First-principles data

Within r2SCAN, the (110) surface of CaSiN2 (I-42d) is found to have an ionization potential of 4.56 eV.
The (10-10) surface of KAgF2 (P63/mmc) was studied in r2SCAN, where its ionization potential equals 4.84 eV.
Within r2SCAN+rVV10, the (001) surface of LiAlTe2 (P-4m2) is found to have an ionization potential of 4.06 eV.
a (0001)-oriented beta-nickelous hydroxide surface was studied in r2SCAN+U+rVV10, where its ionization potential equals 3.50 eV.
Within r2SCAN, the (001) surface of Bi2PdO4 (P4/ncc) is found to have an ionization potential of 4.57 eV.
Within r2SCAN, a (1 0 0)-oriented Ba₂Ca(O₂)₃ surface (C2/c) is found to have an ionization potential of 4.19 eV.
Within r2SCAN, a (1 0 1̄)-oriented Na₃BiO₄ surface (P2/c) is found to have an ionization potential of 5.52 eV.
a (0001)-oriented AgTaW₃S₈ surface (P6₃/mmc) was studied in r2SCAN, where its ionization potential equals 4.44 eV.
a (0 0 1)-oriented RbPaO₃ surface (Pm3̄m) was studied in r2SCAN+rVV10, where its ionization potential equals 4.29 eV.
a (1 0 0)-oriented ordered Sn₀.₅Si₀.₅O₂ surface (I4₁/amd) was studied in r2SCAN, where its ionization potential equals 8.03 eV.
Within r2SCAN, a (1 1 0)-oriented CuMg₂AlS₄ surface (Pmn2₁) is found to have an ionization potential of 5.39 eV.
a (1 1 0)-oriented RbInTe₂ surface (I4/mcm) was studied in r2SCAN+rVV10, where its ionization potential equals 3.41 eV.
The (102) surface of Mg3ZnTe4 (I-42m) was studied in r2SCAN, where its ionization potential equals 5.91 eV.
The (1 1 0) surface plane of Mg₃(AsO₄)₂ (trimagnesium diarsenate) (P2₁/c) was studied in r2SCAN, where its ionization potential equals 7.51 eV.
The (001) surface of Ba2TiO3(O2) (P212121) was studied in r2SCAN, where its ionization potential equals 4.01 eV.
Within r2SCAN+rVV10, a (011̄1)-oriented CaBe₂(NH₃)₂F₆ surface (P3̄) is found to have an ionization potential of 7.84 eV.